Crystal  Space group  Method  Result
Tl2PrBiS4  P2/m  r²SCAN+rVV10  nearest-neighbour bond length d(Bi–S) 2.84 angstrom; nearest-neighbour bond length d(Pr–S) 2.86 angstrom; nearest-neighbour bond length d(Tl–S) 3.20 angstrom
C12H8N2O6S  #4  r²SCAN+rVV10  nearest-neighbour bond length d(C–H) 1.08 angstrom; nearest-neighbour bond length d(O–N) 1.22 angstrom; closest C–C contact distance 1.38 angstrom; nearest-neighbour bond length d(O–S) 1.44 angstrom
rhombohedral KIO3  #160  r2SCAN  nearest-neighbour bond length d(I–O) 1.82 angstrom; nearest-neighbour bond length d(K–O) 2.94 angstrom
La4Ni2Ag3  #10  r2SCAN  closest Ni–Ni contact distance 2.50 angstrom; nearest-neighbour bond length d(La–Ni) 2.78 angstrom; nearest-neighbour bond length d(Ni–Ag) 2.88 angstrom; closest Ag–Ag contact distance 3.03 angstrom
Tl2CdBr3F  #71  r²SCAN+rVV10  nearest-neighbour bond length d(Cd–F) 2.16 angstrom; nearest-neighbour bond length d(Cd–Br) 2.71 angstrom; nearest-neighbour bond length d(Tl–Br) 3.26 angstrom
Ti4MoCo  Cmmm  r2SCAN  nearest-neighbour bond length d(Ti–Mo) 2.63 angstrom; nearest-neighbour bond length d(Ti–Co) 2.64 angstrom
La3Cu2AgIn3  #189  r2SCAN  nearest-neighbour bond length d(Ag–In) 2.89 angstrom; nearest-neighbour bond length d(Cu–In) 2.91 angstrom; nearest-neighbour bond length d(La–Cu) 3.15 angstrom
Rb2Mg2InCl7  #139  r²SCAN+rVV10  nearest-neighbour bond length d(Mg–Cl) 2.47 angstrom; nearest-neighbour bond length d(Rb–Cl) 3.24 angstrom; nearest-neighbour bond length d(In–Cl) 3.47 angstrom
La4AuC  #15  r2SCAN  nearest-neighbour bond length d(La–C) 2.53 angstrom; nearest-neighbour bond length d(La–Au) 3.05 angstrom
Sc5MnPt6  #71  r2SCAN  nearest-neighbour bond length d(Sc–Pt) 2.78 angstrom; nearest-neighbour bond length d(Mn–Pt) 2.84 angstrom
Li2La2Si3  #63  r2SCAN  closest Si–Si contact distance 2.38 angstrom; closest Li–Li contact distance 2.63 angstrom; nearest-neighbour bond length d(Li–Si) 2.66 angstrom; nearest-neighbour bond length d(La–Si) 3.15 angstrom; nearest-neighbour bond length d(Li–La) 3.15 angstrom
Y2CuZn  #225  r2SCAN  nearest-neighbour bond length d(Y–Cu) 3.04 angstrom; nearest-neighbour bond length d(Y–Zn) 3.04 angstrom
CaLaPd5Sn2  #123  r2SCAN  nearest-neighbour bond length d(Pd–Sn) 2.61 angstrom; nearest-neighbour bond length d(La–Pd) 2.97 angstrom; closest Pd–Pd contact distance 2.97 angstrom; nearest-neighbour bond length d(Ca–Sn) 3.46 angstrom
dyscrasite (Ag3Sb)  #25  r2SCAN  closest Ag–Ag contact distance 2.89 angstrom; nearest-neighbour bond length d(Ag–Sb) 2.95 angstrom
Na3BiSc2Te6  #12  r²SCAN+rVV10  nearest-neighbour bond length d(Sc–Te) 2.95 angstrom; nearest-neighbour bond length d(Bi–Te) 3.10 angstrom; nearest-neighbour bond length d(Na–Te) 3.13 angstrom
CaLa4Al5  P4/mmm  r2SCAN  nearest-neighbour bond length d(Ca–Al) 3.18 angstrom; nearest-neighbour bond length d(La–Al) 3.30 angstrom
Sc2Au2Zn15  #166  r2SCAN  closest Zn–Zn contact distance 2.47 angstrom; nearest-neighbour bond length d(Au–Zn) 2.64 angstrom; nearest-neighbour bond length d(Sc–Au) 2.94 angstrom
Ba3Pd4Ag2  #12  r2SCAN  nearest-neighbour bond length d(Pd–Ag) 2.72 angstrom; nearest-neighbour bond length d(Ba–Pd) 3.01 angstrom
Ti5NbAl6  #71  r2SCAN  closest Al–Al contact distance 2.80 angstrom; nearest-neighbour bond length d(Ti–Nb) 2.81 angstrom; closest Ti–Ti contact distance 2.81 angstrom
Ba2AgNpSe5  #36  r²SCAN+rVV10  nearest-neighbour bond length d(Ag–Se) 2.56 angstrom; nearest-neighbour bond length d(Np–Se) 2.69 angstrom; nearest-neighbour bond length d(Ba–Se) 3.15 angstrom
BaCa2Zn  #99  r2SCAN  nearest-neighbour bond length d(Ca–Zn) 3.15 angstrom; nearest-neighbour bond length d(Ba–Zn) 3.53 angstrom; closest Ca–Ca contact distance 3.93 angstrom
CaRh4Ge6  #121  r2SCAN  nearest-neighbour bond length d(Rh–Ge) 2.39 angstrom; nearest-neighbour bond length d(Ca–Rh) 3.06 angstrom
Hf2CuZn6  #164  r2SCAN  nearest-neighbour bond length d(Cu–Zn) 2.44 angstrom; nearest-neighbour bond length d(Hf–Zn) 2.90 angstrom
Ba3CaF8  I4/mmm  r2SCAN  nearest-neighbour bond length d(Ca–F) 2.44 angstrom; nearest-neighbour bond length d(Ba–F) 2.65 angstrom